Simulation summary

an MFM capacitor at V = 0 (film: Pca21 Hf0.5Zr0.5O2 (001), both electrodes: TaN (111) with Ta termination) (ordered alloy slab spanning 8 cation planes, NaCl-structure TaN constrained to the film's in-plane lattice, one domain, abrupt interfaces, 1/2 extra nitrogen per outermost cation at the top interface, P referenced to cubic fluorite and pointing at that interface) was studied in LDA on r²SCAN+rVV10 geometries (remark: not checked against measurements; an electrode reconstructed; the film became distorted at an interface), where its out-of-plane internal field E_int in the film (positive if parallel to the polarization) equals -0.8 MV/cm. Within harmonic transition-state theory on optB88-vdW//rev-vdW-DF2, the reaction Ni(dmap)2* → Ni(CH3N(CH3)CH2C(CH3)O)(dmap)* + H* on Ni/Si-terminated NiSi(111) precovered with 3.9 CH3 per nm² (1.54 nm² cell, dmap: 1-dimethylamino-2-propoxide) (remark: the same calculation in rev-vdW-DF2 missed its lab check on clean surfaces' barriers; the barrier may be far too high, as the path may not begin at the reactant's lowest pose; the layer rearranges into a higher form than its reference, and a lower one may exist; may be too fast, as any rise to the separated fragments isn't counted) is found to have a log10(reaction probability per collision from the gas) at 300 °C, site blocking by the layer ignored of -6.0. MgZnO2 (Pmc2₁) with H replacing 1.56% of the O atoms, a dopant density of 6.6×10²⁰ cm⁻³ (ordered alloy, periodic array of neutral dopants, site beside 2 Mg and 2 Zn, at the undoped r2SCAN lattice, site symmetry m, no spin-orbit coupling) was studied in LAK on r²SCAN geometries (remark: the same calculation in HSE06 missed its lab check; another form is close in energy, and other methods may prefer it), where its calculated band-gap change ΔE_g for jellium electron doping of the pure host to the same carrier concentration equals -0.004 eV, its optical gap widening in a charged cell of the undoped host with as many extra electrons and a uniform positive background equals 0.742 eV, its m*_e,opt of the undoped host at matched carrier density with jellium compensation equals 0.440 m0 and its Drude plasma frequency of the pristine host with the same electron concentration and a uniform compensating background equals 1.44 eV. An O atom (bonded to 4 In; 3.16 Å from the defect) at interstitial H (charge -1; as H on metal; nearest metals In at 1.8 Å, In at 2.0 Å, In at 2.1 Å, Ga at 3.2 Å and In at 3.5 Å) in amorphous InGaO_x (In/Ga = 2/1) was studied in r2SCAN meta-GGA (remark: not checked against measurements; a learned potential made the glass; usually not the lowest form at this charge; without the cell's charged background, about 0.2 eV higher per unit of positive charge; with the core hole its sign may differ), where its initial-state chemical shift of the O 1s binding energy from its mean in the defect-free film equals -0.48 eV and its initial-state chemical shift of the O 1s XPS binding energy from the same atom's defect-free value equals -0.08 eV. A C atom (in a molecule with no bond to the surface; bonded to 3 H and C) of intact adsorbed RuCpEt(CO)2 on SiO2(101) (α-cristobalite, single SiOH: 4.9 nm⁻²) (surface coverage 0.61 nm⁻²) was studied in r²SCAN ΔSCF on r²SCAN+rVV10 geometries (remark: not checked against measurements), where its core-level C 1s binding-energy shift (relative to C bonded to 3 H and C in gaseous RuCpEt(CO)2) equals 0.22 eV, its initial-state part of the C 1s shift (relative to C bonded to 3 H and C in gaseous RuCpEt(CO)2) equals 0.69 eV and its final-state (screening) part of the C 1s shift (relative to C bonded to 3 H and C in gaseous RuCpEt(CO)2) equals -0.47 eV. the transition state of the gas-phase silylation Co(acac)2 + Si2H6 → Co(SiH3)(acac) + SiH3OC(CH3)(CHC(CH3)(O)) (quartet path; acac: acetylacetonate) was studied in ωB97X-D3(BJ), where its interatomic distance R(Co-O) of the cleaving bond equals 2.05 angstrom, its Mayer bond order of the scissile cobalt–oxygen bond equals 0.57, its silicon–silicon separation in the breaking bond equals 2.68 angstrom, its Mayer bond-order index for the dissociating Si-Si bond equals 0.53, its interatomic distance R(Co-Si) of the incipient bond equals 2.45 angstrom and its Mayer's bond order for the nascent cobalt-silicon bond equals 0.59. Within PBEsol ΔSCF on r²SCAN+rVV10 geometries, a surface Al atom (bonded to F and 3 N; 1.7 Å below the adsorbate-free surface's top heavy atom; one of 2 alike) beside intact adsorbed TiCl4 on AlN(0001) with 3/4 ML of F (1 ML = one per top-layer Al atom) (surface coverage 1.00 nm⁻²) (remark: its lab check passed, but had no case like this; the slab has an unscreened polarization field; the slab's own field lowers the top's lines by roughly 0.55 eV against the substrate's; a bond of the surface opens) is found to have a ΔBE(Al 2p3/2) vs. the substrate peak of -0.31 eV. Within LAK on r²SCAN geometries, a Zn atom (bonded to 4 O; 3.98 Å from the defect) at an O vacancy holding one H (charge +1; as H on metal; the missing O was bonded to 4 Zn; nearest metals Zn at 1.7 Å, Zn at 1.9 Å, Zn at 2.1 Å, Zn at 2.4 Å and Zn at 3.4 Å) in amorphous GaZnO_x (Ga/Zn = 1/2) (remark: such values missed their lab check; a learned potential made the glass) is found to have a ⁶⁷Zn quadrupolar coupling constant C_Q of 35.1 MHz. a normal Si–Si bond plus one extra F atom near the interface of SiO2 with strain-relaxed Si0.25Ge0.75(001) (Si0.25Ge0.75 side of interface 2, d = 0.7 Å) was studied in HSE06 hybrid DFT (remark: one site in one model), where its total spin magnetisation in charge state +1 equals 0.00 μ_B, its d_min of the F atom (bond to Si, q = +1) equals 1.784 angstrom and its intrinsic atomic orbital (IAO) partial charge of F in charge state +1 equals -0.47 e. Within r²SCAN+rVV10, the reaction Ca-O + HF → Ca-F + H-O of one molecule with one Ca-O bond in amorphous CaMgSi2O6 (mean over 3 typical bonds) (remark: this method missed its lab check on reaction energies; a learned potential made the glass; the search is unsure in glasses with a metal; many such bonds gave no path; at some sites the attacked bond doesn't fully break; at some sites it includes a lasting rearrangement of the glass) is found to have a reaction energy relative to the gas-phase molecule and the pristine glass (negative = exothermic) of -0.21 eV. the aqueous equilibrium [Ga(NH2OH)2(H2O)4]³⁺ + NH2OH ⇌ [Ga(NH2OH)3(H2O)3]³⁺ + H2O (ligand, in any protonation state: hydroxylamine) was studied in ωB97M-V/C-PCM//B3LYP-D4 with no outer waters (remark: the same calculation in ωB97M-V/SMD missed its lab check), where its log10 of the complex formation constant at 25 °C equals 6.1. Within r2SCAN meta-GGA, a vacancy–hydrogen defect pair (V_Si–H_i) in zinc-blende SiGe (ordered alloy, total magnetic moment 1 μB for q = 0 and 2 μB for q = -1) (remark: the spin is unsure; such values missed their lab check) is found to have a Franck–Condon energy E_FC in final charge state 0, from the ground-state geometry of initial charge state -1 of 0.06 eV, a Huang–Rhys factor on the q = 0 potential energy surface, starting from the q = -1 structure of 6.3, a 1D effective phonon energy ħΩ, charge 0, 0/-1 CCD of 9 meV, a Franck–Condon energy E_FC in final charge state -1, from the ground-state geometry of initial charge state 0 of 0.10 eV, a Huang–Rhys factor on the q = -1 potential energy surface, starting from the q = 0 structure of 9.3 and a 1D effective phonon energy ħΩ, charge -1, 0/-1 CCD of 10 meV. Within B2GP-PLYP-D3(BJ)//ωB97X-D3(BJ), the gas-phase ion-pair formation e⁻ + VEt3(OH) → VEt3⁺ (rearranged) + OH⁻ + e⁻ (remark: not checked against measurements; spin-contaminated) is found to have a reaction threshold energy from thermochemistry at 0 K of 8.90 eV. Within r2SCAN meta-GGA, an O atom (bonded to 2 Ga and 1 Zn; 3.44 Å from the defect) at an O vacancy (charge +2; the missing O was bonded to 3 Ga; nearest metals Ga at 1.6 Å, Ga at 2.3 Å, Ga at 3.0 Å, Ga at 3.2 Å and Ga at 3.3 Å) in amorphous mixed oxide of indium, gallium and zinc in the atomic proportions 1:4:1 (remark: such values missed their lab check; a learned potential made the glass; includes a lasting rearrangement of the glass) is found to have a ¹⁷O quadrupolar coupling constant C_Q of 6.16 MHz and an asymmetry parameter of the nuclear quadrupole interaction of 0.23. Within r²SCAN+rVV10, an antiparallel bilayer of GaSe-type AlSe on SnS2 with its upper layer shifted 5/12 of the cell's long diagonal from AbC CbbC stacking (notation read upward, anions as capital letters, coherently strained to a shared lattice, AbC-AccA at 1/3) (remark: not checked against measurements) is found to have an energy relative to AbC AccA stacking of 8.50 meV per unit cell, an interlayer distance between facing atomic planes of 3.275 angstrom and an electrostatic potential jump from the vacuum below to the vacuum above of 87.5 mV. Within rev-vdW-DF2 on r²SCAN+rVV10 geometries, isolated Ca atom on substrate-free 1T-HfS2 single layer with a cross-layer S vacancy pair on nearest-neighbour top and bottom sites (remark: not checked against measurements) is found to have a trans-sheet penetration energy barrier measured from the as-landed position of 1.80 eV. The band of the antisymmetric deformation of CH3 bonded to N (mixed with the antisymmetric deformation of CH3 bonded to Si; 4 modes per cell) at the reacting site after the step SiMe3(NMe2) → SiMe3* + NMe2* on bare MgO(100) (A_cell = 1.4 nm²) was studied in r²SCAN+rVV10 (remark: the product may have lower forms), where its relative weight of the specified vibration in the band equals 71 %. A C atom (in C2H6Ga; bonded to 3 H and Ga, and to W of the surface) of the adsorbed product of the step GaMe3 → GaMe2* + Me* on bare (110)-oriented tungsten surface (surface coverage 0.88 nm⁻²) was studied in r²SCAN ΔSCF on r²SCAN+rVV10 geometries (remark: its lab check passed, but had no case like this; the product may have lower forms), where its C 1s binding energy (referenced to the Fermi level, calibrated to one measured line) equals 283.38 eV. An ordered monolayer of the sulfonic acid C8H18O3S (R-SO3H → RSO3* + H*, R = octyl, H* on a surface anion) on bare β-Ga2O3(010) (4.37 molecules per nm², 3 per cell) was studied in optB88-vdW on rev-vdW-DF2 geometries (remark: this kind of calculation missed its lab check; such changes were mostly too negative), where its vacuum level shift ΔE_vac on coating, excluding band bending equals -1.21 eV. Mode I cleavage on (10-10) in LiNbO3 (LN) [R3c] (LiNbO3-type structure, cleaved across a 1.13 Å interplanar gap, O-terminated on both faces) was studied in HSE06 on r²SCAN geometries (remark: not checked against measurements; a lower magnetic state may have been missed; a lower structure may be missing; may depend on the slab's thickness), where its relaxed W_sep (1×1 cell, total for the two surfaces) equals 2.06 J/m2. a regular Si-O bond near the interface of nitrided SiO2 on Si(001) (0.9 Å into the amorphous SiO2 from interface 1, total charge 0, reaction: among the atoms of Si-O + H2O, a step that breaks O-H and forms Si-O and O-H) was studied in HSE06 hybrid DFT (remark: one path at one site in one model; the reactants have a lower arrangement; not checked against measurements), where its total-energy change from initial to final state equals 1.62 eV. Within PBEsol on HSE06 geometries, Cd on Sn's site in rutile SnO2 [P42/mnm] (charge +1, spin 3/2, about C1 symmetry, nucleus: Cd with 6 O at 2.11 to 2.31 Å, part of the defect, 2.3 Å from the atom with the most spin) (remark: another electronic state than HSE06's) is found to have a Voronoi spin population of the atom of 0.208 electrons. a free-standing (001) film of 6 cation layers cut from polar orthorhombic (Pca21) Hf0.5Zr0.5O2 (polar axis c, Hf and Zr in alternate planes, 1×2 cell, with 2 × (OH⁻ added on the positive face and H⁺ added on the negative face), doped with 1 Ba for Hf and 1 O vacancy per 53 Å² cell, dopants in the outermost cation layer at the polarization's negative face) was studied in r²SCAN+rVV10 (remark: not checked against measurements), where its average ECN of Ba equals 6.1, its average bond length around barium equals 2.743 angstrom, its average Bader charge of Ba equals 1.63 e, its shortest Ba–vacancy distance d(Ba–V_O) equals 1.41 angstrom and its mean Δ(bond vector) far from dopants equals 0.01 angstrom. Within ωB97M-V/C-PCM//B3LYP-D4, the formation of CH4 and SiF2(OH)(ONH2) from SiF2(OH)(CH3) and NH2OH in aqueous solution (1 M undissociated species in pure water, implicit solvent only) (remark: checked against only a few measurements) is found to have a change in Gibbs energy on reaction at 25 °C of -75.1 kJ mol⁻¹. Within rev-vdW-DF2, an ordered monolayer of the alkyne C12H5F17 (R-C≡CH → RCC* + ½ H2, R = 1H,1H,2H,2H-perfluorodecyl) on bare (111)-oriented gold surface (molecules packed at 2.75 per nm², 1 to a cell) (remark: not checked against measurements; without the herringbone reconstruction) is found to have an average reaction energy per adsorbate (uncoated surface and gas as reference, negative = favourable) of -0.53 eV, a monolayer formation energy per unit area from the uncoated surface and the gas (negative if favourable) of -1.5 eV/nm² and a WF of the uncoated surface of 5.47 eV. Rh(CH2CHCH2)(CO)2* → Rh(CH2CHCH)(CO)2* + H* on Rh(100) was studied in RPBE//rev-vdW-DF2 (remark: this method puts whole depositions too far uphill), where its Δ_rE for separately adsorbed species equals -0.13 eV. Within r²SCAN with HSE06 band edges + a polaron self-interaction correction, potassium on the germanium site (KGe) in rutile germania is found to have a zero-phonon line (ZPL) for electron capture at q = -2 of 1.39 eV, a Franck–Condon relaxation energy on electron trapping by the -2 charge state of 1.28 eV, an avg. phonon energy (e⁻ capture at q = -2) of 64 meV, a lower-bound Huang-Rhys factor for capture of an electron by the defect with charge -2 of 20.1 and a configuration-coordinate crossing-point barrier for electron capture by the -2 charge state of 0.00 eV. Within r2SCAN meta-GGA, a Ga atom (bonded to 4 O; to 5 O without the defect; 2.43 Å from the defect) at an O vacancy (charge +2; the missing O was bonded to 1 In, 2 Ga and 1 Zn; nearest metals In at 2.0 Å, Ga at 2.3 Å, Zn at 2.4 Å, Ga at 2.4 Å and In at 2.7 Å) in amorphous In-Ga-Zn oxide (In:Ga:Zn = 1:3:2) (remark: such values missed their lab check; a learned potential made the glass; includes a lasting rearrangement of the glass) is found to have a C_Q (e²qQ/h) of ⁷¹Ga of 19.3 MHz and an asymmetry parameter of the nuclear quadrupole interaction of 0.32. Within PBEsol on r²SCAN geometries, iridium on the silicon site (IrSi) in ZrSi2 (zirconium disilicide) [Cmcm] (most stable of the symmetry-inequivalent sites, chemical-potential limits from the pure elements or the onset of spontaneous vacancies, other compounds neglected) (remark: not checked against measurements) is found to have a dissolution energy of Ir from bulk Ir (Zr-rich) of -1.12 eV and a dissolution energy of Ir from bulk Ir (Si-rich) of 0.02 eV. the first intermediate in the aqueous cleavage of the Ge-N bond of GeF3-NHGe(OH)3 (a cluster model of the oxidised surface of a nitride of Ge) by OH⁻ (3 further explicit waters, etchant at 1 mol/L, associative path; at this point: adduct) was studied in B3LYP-D4/C-PCM, where its Ge-N bond distance (bond to the leaving group) equals 1.806 angstrom, its length of the new Ge-O bond equals 1.956 angstrom and its angle of the new bond relative to the bond to the leaving group equals 97 °. Within r²SCAN+rVV10, an N atom (bonded to 2 H and N, and to Zr of the surface; donating an H bond to O) of intact adsorbed N2H4 on clean (-111) face of ZrO2 in the monoclinic phase (surface coverage 0.75 nm⁻²) is found to have a d_min(N–H) of 1.02 angstrom, a maximum bond distance r_max(N–H) of 1.04 angstrom, a length of the N–N bond of 1.45 angstrom, a N–Zr(surf) bond length of 2.48 angstrom, a hydrogen-bond distance from the donated H to the O acceptor of 1.88 angstrom and a vertical distance above the highest heavy atom of the adsorbate-free surface of 0.9 angstrom. Within optB88-vdW//rev-vdW-DF2, CH3CH(CH3)NH2 adsorbed on Al-terminated Ni2Al3(10-11) (remark: the same calculation in rev-vdW-DF2 missed its lab check on binding energies) is found to have a Gibbs free energy change on adsorption (harmonic) at 200 °C and 10 Pa of -0.10 eV, a Gibbs free energy change on adsorption (harmonic) at 300 °C and 10 Pa of 0.16 eV and a Gibbs free energy change on adsorption (harmonic) at 400 °C and 10 Pa of 0.41 eV.